Calculated properties

PET-OMat-S (machine-learned potential) run on Hg4TeSe3 (P-43m) finished: bulk modulus B0 = 40 GPa